Simulation summary

formula  system  theory  remark  result
EtCOOH adsorbed on hydroxylated anatase TiO2(001), with 4.7 terminal OH per nm²  coverage 0.78 per nm², intact  r2SCAN+rVV10  the real surface's reconstruction is left out  distortion energy of the surface on adsorption 1.37 eV; adsorbate deformation energy 0.64 eV; interaction term of the adsorption energy, with adsorbate and surface in their deformed geometries -2.95 eV; non-local van der Waals contribution to the adsorption energy -0.36 eV
GaEt3 adsorbed on dried amorphous SiO2, with strained, exposed Si and 1.4 free OH per nm²  coverage 0.69 per nm², intact  r2SCAN+rVV10  one small patch, and a learned potential made the glass; the surface is metastable, as it has a lower form; at best metastable, as a reacted form is lower in r2SCAN+rVV10  distortion energy of the surface on adsorption 0.04 eV; adsorbate deformation energy 0.17 eV; interaction term of the adsorption energy, with adsorbate and surface in their deformed geometries -1.12 eV; non-local van der Waals contribution to the adsorption energy -0.50 eV
TaCl5 adsorbed on Si(111), with one CH3 on each top Si atom  coverage 0.87 per nm², intact  r2SCAN+rVV10  the gap nearly closes, so it's sensitive to the cell and method  distortion energy of the surface on adsorption 0.00 eV; adsorbate deformation energy 0.10 eV; interaction term of the adsorption energy, with adsorbate and surface in their deformed geometries -0.51 eV; non-local van der Waals contribution to the adsorption energy -0.33 eV; ZPE change on adsorption 0.01 eV; harmonic wavenumber of the highest-frequency adsorbate mode 427 cm^-1
O3 on amorphous HfO2 bearing 6.7 nm⁻² F  coverage 0.84 per nm², intact  r2SCAN+rVV10  the gap nearly closes, so it's sensitive to the cell and method; one small patch, and a learned potential made the glass; the surface is metastable, as it has a lower form  distortion energy of the surface on adsorption 0.58 eV; adsorbate deformation energy 0.19 eV; interaction term of the adsorption energy, with adsorbate and surface in their deformed geometries -1.79 eV; non-local van der Waals contribution to the adsorption energy -0.20 eV; ZPE change on adsorption 0.05 eV; harmonic wavenumber of the highest-frequency adsorbate mode 1078 cm^-1
Al(NMe2)3 adsorbed on hydroxylated α-Al2O3(0001), with 15.3 bridging OH per nm²  coverage 0.73 per nm², intact  r2SCAN+rVV10  -  distortion energy of the surface on adsorption 0.85 eV; adsorbate deformation energy 1.37 eV; interaction term of the adsorption energy, with adsorbate and surface in their deformed geometries -4.13 eV; non-local van der Waals contribution to the adsorption energy -0.74 eV
HF on O-terminated TiN(111), with 1 ML O in the next-layer N sites and 1/3 of the O atoms capped by H  coverage 1.08 per nm², intact  r2SCAN+rVV10  an idealized termination  distortion energy of the surface on adsorption 0.07 eV; adsorbate deformation energy 0.07 eV; interaction term of the adsorption energy, with adsorbate and surface in their deformed geometries -0.82 eV; non-local van der Waals contribution to the adsorption energy -0.08 eV; ZPE change on adsorption 0.07 eV; harmonic wavenumber of the highest-frequency adsorbate mode 3008 cm^-1
SiH4 adsorbed on amorphous Si3N4 with 4.3 NH2 and 4.3 NH per nm²  coverage 0.86 per nm², intact  r2SCAN+rVV10  one small patch, and a learned potential made the glass; the surface is metastable, as it has a lower form  distortion energy of the surface on adsorption 0.02 eV; adsorbate deformation energy 0.03 eV; interaction term of the adsorption energy, with adsorbate and surface in their deformed geometries -0.42 eV; non-local van der Waals contribution to the adsorption energy -0.20 eV; ZPE change on adsorption 0.06 eV; harmonic wavenumber of the highest-frequency adsorbate mode 2267 cm^-1